## beta-cristobalite-type germania in I-42d
DFT (PBEsol) results
density: 3.594 g/cm³
mean distance to the nearest neighbour: 1.754 Å
lattice constant a: 5.078 Å
lattice constant c: 7.498 Å
mean distance from the Ge site to its 4 nearest neighbours: 1.754 Å
lab value: GeO2 (tetragonal, P42/mnm): density 6.28 g/cm³ (single crystal)

## Rb2PdAgF6 in I4/mmm, -3% uniaxial deformation along [001], cell otherwise fixed
PET-MAD-S 1.6 (machine-learned potential) results
energy relative to the unstrained cell: 5.613 meV/atom
uniaxial stress, positive in tension: -3.969 GPa

## Ba2PbNbO6 in P4/mmm
DFT (PBEsol) results
formation energy: -2.50 eV/atom

## NbW3Se8 in Pmm2, -3% biaxial strain in the (010) plane
PBE+D3(BJ) results
lattice constant a: 3.218 Å
lattice constant b: 12.81 Å
lattice constant c: 5.574 Å
density: 9.226 g/cm³
mean distance to the nearest neighbour: 2.527 Å
shortest distance from Se to its first shell of neighbours: 2.522 Å

## MgIrAs2 in R3m, under 1.5 GPa pressure
DFT (PBE) results
density of states within about 0.2 eV of the Fermi level: 0.527 states/eV per atom
mean Fermi velocity: 4.854 10⁵ m/s

## MgCdZnO3 in P3m1, ε_biax = -3% in the (0001) plane
DFT (PBE) results
hole mass (harmonic mean over directions): 1.022 m_e

## yavapaiite-type BaMoP2O8, ε_biax = +2% in the (001) plane, all other strains zero
DFT (PBEsol) results
net magnetic moment: 0.17 μB/atom

## HgCdSTe in P3m1
MACE-MPA-0 (machine-learned potential) results
formation energy: -0.35 eV/atom